First-principles data

monoclinic hafnium oxide, complex formed by a Sr dopant on a Hf site and an interstitial F atom (Sr_Hf–F_i), in its lowest form at each charge by hybrid DFT (HSE06) (remark: not checked against measurements) → lowest principal value of the force dipole tensor at defect charge q = -3, Fermi level at the top of the valence band (positive when it dilates the crystal) 17.8 eV, intermediate principal value of the elastic dipole tensor (positive = expansive) for charge state -3, Fermi level at the VBM 19.2 eV, elastic dipole tensor, max. principal value (q = -3, EF at VBM, > 0 for expansion) 30.5 eV
cubic ruthenium monosilicide (space group Pm-3m), in shear on (110) along [001], other stresses relaxed by DFT (r2SCAN) (remark: past the first instability in r2SCAN) → shortest Ru–Si bond length at peak stress among bonds present in the unstrained crystal 2.39 Å, max. Ru-Si interatomic distance at max. stress (zero-strain neighbor list) 3.02 Å, smallest ruthenium–ruthenium separation at maximum stress between atoms that were neighbours at zero strain 2.97 Å, longest Ru–Ru bond length at peak stress (bonds as defined in the unstrained crystal) 3.03 Å, smallest silicon–silicon separation at maximum stress between atoms that were neighbours at zero strain 2.97 Å, longest Si–Si bond length at peak stress (bonds as defined in the unstrained crystal) 3.03 Å
H diffusion toward the bulk at the (100) face of Ni in its ferromagnetic state, 1.8 H atoms/nm², from its most stable site on the surface to that up to 2.15 Å deep, no tunneling by r2SCAN+rVV10 + harmonic transition-state theory on rescaled rev-vdW-DF2 geometries and vibrations (remark: the same calculation in rev-vdW-DF2 missed its lab check) → log10 of the rate coefficient in 1/s at 200 °C -0.8, log10 of the rate coefficient in 1/s at 300 °C 1.6, log10 of the rate coefficient in 1/s at 400 °C 3.2
interstitial O near SiO2 on Si-strained Si0.75Ge0.25(110), 3.3 Å into the amorphous SiO2 from interface 1, bonded to 2 Si at charge 0, bonded to 2 Si at charge -2, Fermi level at the VBM of Si0.75Ge0.25, against O2 molecules by hybrid DFT (HSE06) (remark: one site in one model; its rebonding leaves an atom further out short of a bond; not checked against measurements) → E_f (q = -1) -1.81 eV
β-Ga2O3(010) with 5.8 terminal (μ1) OH and 5.8 bridging OH per nm², reaction O-H* + Sn(NMe2)4 → O-Sn(NMe2)3* + HNMe2 (first ligand exchange), 1.37 nm² cell by r2SCAN+rVV10 → pre-reaction HOMO level of the slab relative to E_vac -6.92 eV, E_LUMO − E_vac of the slab before reaction -3.52 eV, outward dipole change Δμ per cell (TS − initial surface) 0.14 e Å
orthorhombic nickel monosilicide (space group Pnma), fluorine atoms randomly occupying silicon lattice sites, 12.0 per 100 lattice sites, or 24% of the Si sites by DFT-PBEsol (remark: the lattice partly rebuilt itself on relaxing; a cell changed shape, which a film might not allow; not fully relaxed) → mass density 5.94 g/cm³, volumetric strain with respect to the ideal crystal with an equal number of sites (error bar of at least 0.5 percentage points) -0.1 %
the gas-phase reaction Ru(cymene) + Si(OH)4 → RuH(OSi(OH)3)(cymene), second reactant: a molecular model of a silanol, in a model with no Si-H; surface modeled: silica; cymene: p-cymene by PBE0-D3(BJ)//ωB97X-D3(BJ) (ωB97X-V for some structures) (remark: not checked against measurements; the new group bends back onto the metal, which a surface may not allow) → ΔHr(T = 298 K) -192.9 kJ/mol
amorphous In-Zn oxide (In:Zn = 1:2), O atom (bonded to 2 In and 2 Zn; to 3 In and 2 Zn without the defect; 3.37 Å from the defect) at an O vacancy with two H 4.3 Å away (charge 0; as two H on metals; the missing O was bonded to 4 In; the metals nearest to the vacant site are In at 2.2 Å, In at 2.7 Å, In at 2.7 Å, In at 2.9 Å and Zn at 3.0 Å) by LAK on r2SCAN geometries (remark: such values missed their lab check; a learned potential made the glass; includes a lasting rearrangement of the glass) → ¹⁷O C_Q -1.21 MHz
diamond-cubic germanium, In–vacancy pair (InGe–VGe), at the measured lattice, charge -2, spin 1/2, about C2h symmetry, nucleus: Ge with 3 Ge at 2.45 to 2.50 Å and 1 In at 2.86 Å, with the most spin, mean of 4 alike by hybrid DFT (HSE06) (remark: probably depends on the cell's size; sensitive to the k-mesh) → atomic spin population (Voronoi partitioning) 0.104 electrons, s contribution to the site's PAW-sphere spin magnetisation 0.017 electrons, l = 1 component of the spin population in the atom's PAW sphere 0.051 electrons
V-doped anatase TiO2 (4 V on Ti sites and 1 Ti vacancy per 12 formula units), lowest arrangement found, stress-free, space group P1, the ideal anatase cell's axes a ≤ b by r2SCAN+rVV10 (remark: not checked against measurements; includes local shifts around the defects) → average Ti polar off-centering along a 0.009 Å, mean Ti polar displacement along the b axis 0.006 Å, c component of the average Ti polar displacement 0.011 Å
trigonal intermetallic Ni2Al3 (space group P-3m1), Ta solute, rich limits set by the pure elements or spontaneous vacancies, ignoring other compounds by DFT (r2SCAN) (remark: this method missed its lab check) → Ni-rich equilibrium activation enthalpy of diffusion via V_Al, with its most stable site as the zero of energy 2.79 eV, equilibrium Ea for Al-vacancy-assisted diffusion from the ground-state site, Al-rich 3.86 eV
W at the Σ9 (221)[1-10] symmetric tilt grain boundary in fcc Ir, substituting for Ir 0.6 Å from the boundary plane, one solute atom per 0.89 nm² by DFT (r2SCAN) (remark: this method missed its lab check) → energy of the segregated solute minus that of the solute on a substitutional site in bulk Ir 0.37 eV
nickel at the Σ5 (310)[001] symmetric tilt grain boundary in fcc aluminum, one solute atom per 1.01 nm² by DFT-PBEsol (remark: only its sign in r2SCAN was checked against measurements; may depend on the cell's size) → ΔW_sep per solute atom (Rice-Wang), solute at the most stable site of either fracture surface, negative for embrittlement 0.74 eV
In3AlAs4 (space group P-43m, cubic), Br replacing As, alloy with ordered site occupancies by r2SCAN+rVV10 → QTAIM charge of the Br atom with the defect in the +2 charge state -0.70 e
amorphous InGaZnO_x (In/Ga/Zn molar ratio 2/1/3), In atom (bonded to 5 O; 2.77 Å from the defect) at interstitial H (charge +1; as a hydroxyl; nearest metals In at 2.5 Å, In at 2.7 Å, In at 2.8 Å, Zn at 2.9 Å and Zn at 3.1 Å) by DFT (r2SCAN) (remark: such values missed their lab check, which had only other elements; a learned potential made the glass) → nuclear quadrupole interaction constant C_Q(¹¹⁵In) 239 MHz, asymmetry ηQ of the quadrupole coupling tensor 0.84
(101) surface of α-cristobalite SiO2 with 4.9 Q³ silanols/nm², band of the Si-O stretch of OH bonded to Si (mixed with the motion of the slab's own bonds; bend of OH bonded to Hf and Si; 6 modes per cell) at the reacting site after the step O-H* + Hf(OiPr)4 → O-Hf(OiPr)3* + iPrOH, 1.6 nm² cell by DFT-PBEsol (remark: not checked against measurements; another conformer than in r2SCAN+rVV10; the product may have lower forms; rough, from few k-points) → in-plane infrared intensity Ix + Iy per cell 620 km/mol
tetragonal niobium trialuminide (space group I4/mmm), Cu dopant on a Nb site (CuNb) by PBEsol on r2SCAN geometries (remark: not checked against measurements) → defect formation energy of dissolved Cu, chemical potentials fixed by bulk Cu and bulk Nb 2.24 eV
bare (110)-oriented surface of rutile-structured TiO2, surface O atom (bonded to H and 2 Ti; donating an H bond to N; level with the adsorbate-free surface's top heavy atom) beside the adsorbed product of the step N2H4 → NHNH2* + H* (N2H4 dissociates at a bond to H), coverage 0.87 per nm² by r2SCAN+rVV10 (remark: the product may have lower forms) → r(O-H) 0.97 Å, smallest bond length d(O–Ti) 2.01 Å, longest O-Ti bond distance 2.02 Å, H···acceptor distance of the hydrogen bond donated to N 2.27 Å
zinc-blende InAs (space group F-43m), V on In's site, neutral, 2 unpaired electrons, 1e20 defects/cm³ by HSE06 (partly with r2SCAN force constants) + T-matrix and Boltzmann transport (remark: the same calculation in r2SCAN missed its lab check; leaves out scattering by the defect's spin or reorientation) → phonon thermal conductivity at 300 K with mean free paths limited to 20 nm by boundary scattering 3.03 W/m-K, phonon thermal conductivity at 300 K with mean free paths limited to 100 nm by boundary scattering 6.49 W/m-K, phonon thermal conductivity at 300 K with mean free paths limited to 1000 nm by boundary scattering 13.2 W/m-K
baddeleyite (zirconia), complex formed by a F dopant on an O site and a Nb dopant on a Zr site (FO–NbZr), charge 0, spin 1, on the O site with 3 Zr at a mean 2.09 Å, about C1 symmetry, nucleus: Nb with 6 O at 2.09 to 2.28 Å and 1 F at 2.22 Å, part of the defect and with the most spin by r2SCAN on HSE06 geometries (remark: not checked against measurements) → eQV_zz/h of the ⁹³Nb nucleus -44.1 MHz
hydrogen adatom on Si-terminated IrSi(011) (lattice axes b < a < c) bearing 10.2 preadsorbed P atoms per square nanometre, 1.57 nm² cell by rev-vdW-DF2 (remark: the surface itself rearranges) → shortest H–P bond length between adsorbate and surface 1.44 Å
reaction NbH3Cp2(g) + 2 SiH3N(CH3)2(g) → NbSi2(s) + 2 CpH(g) + 2 CH3NCH2(g) + 9/2 H2(g) by r2SCAN+rVV10//rev-vdW-DF2 (remark: this method missed its lab check, putting depositions too far uphill) → electronic energy of reaction 2.72 eV, reaction free energy at 200 °C with each gas at 1 bar -1.09 eV, reaction free energy at 300 °C with each gas at 1 bar -1.80 eV, reaction free energy at 400 °C with each gas at 1 bar -2.51 eV
clean GaN(0001)-2×2 with Ga adatoms, reaction B(C2H5)3(g) → B(C2H5)2* + C2H5* (dissociative adsorption; B(C2H5)2 goes to the Ga adatom and C2H5 to the Ga rest atom) at an adatom and the nearest rest atom (bare Ga and bare Ga), 1.05 nm² cell by rev-vdW-DF2//r2SCAN+rVV10 (remark: r2SCAN+rVV10 missed its lab check on barriers) → activation energy from the adsorbed state 0.72 eV, ETS − E(separated reactants) 0.09 eV, reverse barrier 0.40 eV, overall activation energy, largest rise from any state to a later one 0.72 eV
CH3OH/ZrSi2(021) (c < a < b setting, Si-terminated) by RPBE//rev-vdW-DF2 (remark: the same calculation in rev-vdW-DF2 missed its lab check) → E_ads (negative if bound) -0.19 eV, formation energy taking CH4(g), H2O(g) and H2(g) as reference states 1.10 eV
one Sb atom incorporated in the a-SiC:H network with 42% H, charge -1, Fermi level at mid-gap, mean over cells' lowest sites by DD-PBE0 on r2SCAN geometries (remark: not checked against measurements; the glass is a bond-switching model) → solution energy referenced to the isolated Sb atom -0.06 eV
4H-SiC(0001), with one OH on each top Si atom, ordered monolayer of the silanetriol C10H7F17O3Si (O-H* + R-Si(OH)3 → O-Si(OH)2R* + H2O, R = 1H,1H,2H,2H-perfluorodecyl) by r2SCAN+rVV10 on rev-vdW-DF2 geometries (remark: not checked against measurements; on the hexagonally stacked one of this polytype's two terraces; the silanes aren't cross-linked; a small difference, which magnifies errors; at one density or more, the reference surface relaxed to a lower form) → reaction energy per additional molecule as coverage goes from 2.44 to 3.05 nm⁻² (negative if favourable) -0.6 eV, reaction energy per additional molecule as coverage goes from 3.05 to 3.49 nm⁻² (negative if favourable) -1.2 eV
hydroxylated cubic bixbyite In2O3(111) with 3.4 bridging OH groups per nm², reaction OH* + phenol → OPh* + H2O (surface group's replacement), 1.78 nm² cell by RPBE//r2SCAN+rVV10 (remark: not checked against measurements) → E_ads of the unreacted molecule (negative = bound) 0.14 eV, reaction energy for the lowest-energy site found, between separated reactants and separated products 0.47 eV
SrTiO3 in the cubic Pm-3m structure with 12.5% of the Ti atoms replaced by Sb (2.1×10²¹ cm⁻³), periodic array of neutral dopants, at the undoped r2SCAN lattice, no spin-orbit coupling by DFT (r2SCAN) (remark: not checked against measurements; forms that distort the whole host were lower) → EV(doped) − EV(undoped) with the host cores aligned -0.201 eV, retained spectral weight at the valence band maximum (VBM) 99 %, Sb character of the VBM 0.0 %, energy shift of the bottom of the conduction band on doping, with the cores of the host atoms lined up 0.190 eV, fraction of spectral weight preserved at the conduction band edge 72 %, Sb share of the CB edge 0.1 %
cubic molybdenum (space group Im-3m), complex formed by two interstitial nitrogen atoms, 108-site supercell by DFT (r2SCAN) (remark: not checked against measurements; the interaction reaches far, so further shells and periodic images may matter) → maximum binding energy among the configurations examined (attraction positive) 0.341 eV
near-interfacial O_i defect in a heterostructure of HfO2/SiO2 on Si0.5Ge0.5(001) epitaxially strained to Si, 0.1 Å into the amorphous SiO2 from interface 1, the upper (001) face of Si0.5Ge0.5 against SiO2, bonded to 2 Si at charge 0, bonded to 2 Si at charge -2, Fermi level at the VBM of Si0.5Ge0.5, against O2 molecules by HISS (remark: one site in one model; the defect moves or rebonds away from this site; not checked against measurements) → E_f (q = -2) -0.67 eV
O vacancy with added H and Cl near the interface of nitrided SiO2 on the polar faces of 4H-SiC, 0.9 Å into the amorphous SiO2 from interface 1, the Si face, (0001), of 4H-SiC against nitrided SiO2 by HISS (remark: one site in one model; shallow levels aren't counted) → most stable charge state from the VBM to the CBM of 4H-SiC 0.00 e
zinc-blende SiGe (space group F-43m), Ir on Si's site, an ordered alloy, net spin 0 μB at charge +1 and 1 μB at charge 0 by DD-r2SCAN + one-dimensional multiphonon theory with HSE06 coupling (remark: other routes probably dominate; such values missed their lab check badly, and real capture can be far faster) → σp(T = 300 K) for direct multiphonon capture of a hole at a defect of charge 0 2.1e-20 cm²